hybrid DFT (HSE06) predicts that WO₃ (space group P4̄2₁m, no. 113) (-2.4% strain along the [001] axis, no transverse cell relaxation) has a calculated band gap of 2.7 eV. In experiments on unstrained WO3 (P21/c), the band gap is 2.7 eV.
DFT (r2SCAN) predicts that CsKNa₂Mg₄P₄ (space group I4mm, no. 107) has a calculated band gap of 1.7 eV.
SCAN+rVV10 predicts that Co₃NiCu₂ (space group P4mm, no. 99) (+1% biaxial strain in (001), no Poisson relaxation) has a calculated band gap of 0.0 eV.
DFT (r2SCAN) gives In₃AlP₃As (space group Amm2, no. 38) a calculated band gap of 1.2 eV.